compound, symmetry, method, result
lead-tin yellow type I (Pb2SnO4), #135, DFT (r2SCAN), elastic constant C11 64.5 GPa; elastic constant C12 62.0 GPa; elastic constant C13 32.9 GPa; elastic constant C33 147 GPa; elastic constant C44 19.3 GPa; elastic constant C66 36.6 GPa
MnPtZn4, #65, DFT (r2SCAN), ΔH_f -0.3 eV per atom